Computed values

Q: What does r²SCAN give for PtPdSi2 [Pmn21, no. 31] ((010) biaxial strain, ε = -1%)?
A: The density of states N(E) averaged over approximately EF ± 0.2 eV is 0.252 states/eV per atom, the strain energy per atom is 2.613 meV atom⁻¹ and the mean in-plane stress (negative in compression) is -2.810 GPa.